| crystal | space group | system | theory | remark | result |
|---|---|---|---|---|---|
| L12 ZrRh3 | Pm-3m | - | r2SCAN + Boltzmann transport | this method missed its lab check | phonon-limited resistivity at 295 K 11.7 μΩ cm; phonon-limited resistivity at 373 K 15.0 μΩ cm; phonon-limited resistivity at 673 K 27.0 μΩ cm |
| the gas-phase ion-pair formation e⁻ + BHCl → BH⁺ + Cl⁻ + e⁻ | - | - | B2GP-PLYP-D3(BJ)//ωB97X-D3(BJ) | not checked against measurements | thermochemical threshold energy at 0 K 10.51 eV |
| gas-phase reaction Zn(OtBu)2 + HF → ZnF(OtBu) + tBuOH | - | - | transition-state theory on ωB97M(2)//PBE0-D3(BJ) | not checked against measurements; the saddle lies below the separated products; the reactants first form a complex; the barrier from the reactants' complex may be much higher | log10 of the rate per molecule in s⁻¹ under 100 Pa of the co-reactant (300 °C) 6.6; log10 of the rate per molecule in s⁻¹ under 100 Pa of the co-reactant (400 °C) 6.0 |
| amorphous In-Ga-Zn oxide (In:Ga:Zn = 5:1:6) | - | Zn atom (neighbours O at 1.94, 1.95, 1.97 and 2.23 Å; nearest metal Zn at 3.03 Å; 2.9 Å from the defect) at interstitial H (charge +1; as a hydroxyl; nearest metals Zn at 2.6 Å, Zn at 2.6 Å, In at 2.6 Å, Zn at 2.8 Å and Zn at 2.8 Å) | r²SCAN | such values missed their lab check; a learned potential made the glass; includes a lasting rearrangement of the glass | quadrupole coupling C_Q of ⁶⁷Zn 25.4 MHz; field-gradient asymmetry η 0.17 |